1. Cu2CdPtO4 (C2/m): hybrid DFT (HSE06) calculated least direct gap 2.27 eV
2. CsDySiS4 (#19): hybrid DFT (HSE06) (remark: 4f levels left out) calculated least direct gap 3.95 eV